Calculated properties

the gas-phase ion-pair formation e⁻ + In(NH2)(NHtBu)2 → In(NH2)(NHtBu)⁻ + NHtBu⁺ (rearranged) + e⁻ was studied in B2GP-PLYP-D3(BJ)//ωB97X-D3(BJ) (remark: not checked against measurements), where its Eth (thermochemical, 0 K) equals 5.86 eV. A Ga atom (bonded to 4 O; 3.47 Å from the defect) at an O vacancy holding one H (charge +1; as H on metal; the missing O was bonded to 3 Ga; nearest metals Ga at 1.8 Å, Ga at 2.0 Å, Ga at 2.5 Å, Ga at 3.4 Å and In at 3.6 Å) in amorphous In-Ga-Zn-O (In:Ga:Zn = 1:4:1) was studied in DFT-r2SCAN (remark: not checked against measurements; a learned potential made the glass; without the cell's charged background, about 0.2 eV higher per unit of positive charge; with the core hole its sign may differ), where its Ga 1s BE shift (initial state only) vs. mean Ga BE of the defect-free film equals 0.15 eV and its Ga 1s BE shift (initial state only, same atom, defective minus pristine) equals 0.09 eV. The reaction ZrI2* + 2 F* → Zr vacancy + ZrF2I2(g) at a top Zr atom (originally bonded to 6 F) on β-ZrF4(-111) (1.80 nm² cell) was studied in HSE06-D3(BJ)//r2SCAN+rVV10 (remark: not checked against measurements), where its E_des of the etch product equals 2.06 eV. Within HISS, a H interstitial defect in B3 AlAs (net spin 1 μB at charge 0 and 0 μB at charge -1) (remark: one charge is never the lowest (negative U); from an extrapolated curve; such values missed their lab check) is found to have an E_rel (q = 0, from the q = -1 geometry) of 0.75 eV and a Huang–Rhys factor in charge state 0, starting from the geometry of charge state -1 of 32. Within r2SCAN+rVV10, WF6 on AlN(0001), top Al atoms three-quarters OH-terminated and one-quarter H2O-terminated (coverage 1.00 per nm², intact) (remark: the slab has an unscreened polarization field; the surface is metastable, as it has a lower form; a bond of the surface opens) is found to have a slab deformation energy of 3.18 eV, an energy cost of distorting the adsorbate from its free geometry to its adsorbed geometry of 3.63 eV, an interaction energy between the distorted adsorbate and distorted surface of -8.62 eV and an adsorption energy contribution from nonlocal vdW correlation of -0.41 eV. Within detailed balance with unit sticking on r2SCAN+rVV10//rev-vdW-DF2, chd adsorbed on Al/Ru-terminated RuAl(110) (chd: 1,3-cyclohexadiene) (remark: the same calculation in rev-vdW-DF2 missed its lab check on binding energies; the slab's lower magnetic state isn't used) is found to have a lg(k_des/s⁻¹) at T = 200 °C of -6.4, a lg(k_des/s⁻¹) at T = 300 °C of -2.2 and a lg(k_des/s⁻¹) at T = 400 °C of 0.7. A C-for-Al substitution paired with a F-for-O substitution in α-Al2O3 (charge +1, spin 1/2, about C1 symmetry, nucleus: Al with 6 O at 1.77 to 2.15 Å, 3.12 Å from the atom with the most spin) was studied in r2SCAN on HSE06 geometries, where its ²⁷Al quadrupolar coupling constant equals 7.29 MHz and its Voronoi atomic spin population ρ equals 0.007 electrons. A Sr-for-Ge substitution in rutile GeO2 (space group P42/mnm) (with the pure elements as reservoirs) was studied in DFT-HSE06 (remark: not checked against measurements), where its defect formation enthalpy with the Fermi energy at midgap equals 4.13 eV, its equilibrium charge state for a mid-gap Fermi level equals -2 e, its formation energy in the 0 charge state with the Fermi level at the valence band maximum equals 5.87 eV, its formation energy in the -1 charge state with the Fermi level at the valence band maximum equals 6.85 eV and its formation energy in the -2 charge state with the Fermi level at the valence band maximum equals 7.91 eV. N on O's site next to N on O's site in rutile SnO2 (space group P42/mnm) (charge +2, spin 1, about C1 symmetry, nucleus: Sn with 6 O at 2.04 to 2.07 Å, 4.58 Å from the atom with the most spin) was studied in r2SCAN on HSE06 geometries (remark: the isotropic part lacks core polarization), where its isotropic ¹¹⁹Sn hyperfine coupling constant A_iso equals 15.7 MHz and its anisotropic ¹¹⁹Sn hyperfine coupling constant b (A∥ = a + 2b) equals 0.48 MHz. Within r2SCAN + one-dimensional multiphonon theory with HSE06 coupling, a vacancy of O next to a vacancy of Zn in wurtzite ZnO (space group P63mc) (net spin 1 μB at charge +1 and 0 μB at charge 0) (remark: one charge would lose its carrier to a band; such values missed their lab check badly, and real capture can be far faster) is found to have a direct multiphonon-emission cross section for valence-band hole capture at 300 K, q = 0 of 5.9e-16 cm². Within RPBE on r2SCAN geometries, an Re atom occupying an Ta site in amorphous Ir45Ta55 (mean over sites) (remark: the same calculation in r2SCAN missed its lab check; a learned potential made the glass; only 2 sites gave a value; sites were chosen for an easy hop of the host's atom) is found to have a ΔQ relative to Ta self-diffusion (ΔEm − Eb, vacancy mechanism, Eb > 0 for attraction) of 1.28 eV. A Cr-for-Ga substitution in α-Ga2O3 (neutral, 3 unpaired electrons, 1e20 defects/cm³, averaged over directions) was studied in HSE06 (partly with r2SCAN force constants) + T-matrix and Boltzmann transport (remark: the same calculation in r2SCAN missed its lab check; leaves out scattering by the defect's spin or reorientation), where its κ_lat(200 K) equals 24.2 W/m·K, its κ_lat(400 K) equals 10.4 W/m·K and its κ_lat(600 K) equals 6.83 W/m·K. The band of the antisymmetric N-C stretch of CH3 bonded to N (mixed with the rock of CH3 bonded to N; the 3rd highest in wavenumber of 3 such; 2 modes per cell) at the reacting site after the step Ti(NMe2)4 → Ti(NMe2)3* + NMe2* on Ru(0001) (clean) (1.0 nm² cell) was studied in rev-vdW-DF2 (remark: the product may have lower forms), where its avg. bond length (stretching bonds) equals 1.468 angstrom. A C atom (in C4H11O3Si; bonded to 3 H and C; one of 2 alike) of the adsorbed product of the step O-Si(OEt)3* + H2O → O-Si(OH)(OEt)2* + EtOH (earlier: Si(OEt)4 binds at O-H and loses OEt as EtOH) on OH-terminated m-HfO2(-111) (terminal OH: 2.3 nm⁻², bridging OH: 2.3 nm⁻²) (coverage 0.76 per nm²) was studied in r2SCAN+rVV10 (remark: the product may have lower forms), where its bonded C–H distance equals 1.09 angstrom, its r(C-C) equals 1.51 angstrom and its vertical distance above the highest heavy atom of the adsorbate-free surface equals 2.2 angstrom. I interstitial migration in cubic RhAl (space group Pm-3m) was studied in PBEsol on rescaled r2SCAN geometries (remark: not checked against measurements; the small cell strains the interstitial, raising its energy; the small cell strains the saddle, raising its energy), where its 3D migration energy barrier Em without zero-point correction equals 0.73 eV and its Em for 3D diffusion (incl. r2SCAN ZPE) equals 0.72 eV. cubic CdSe (space group F-43m) (in shear on (111) along [11-2], other stresses relaxed) was studied in DFT-r2SCAN, where its stored elastic energy under 42% shear deformation equals 99.9 meV atom⁻¹, its stored elastic energy under 45.5% shear deformation equals 112.4 meV atom⁻¹, its stored elastic energy under 47.2% shear deformation equals 118.4 meV atom⁻¹ and its stored elastic energy under 49% shear deformation equals 124.1 meV atom⁻¹.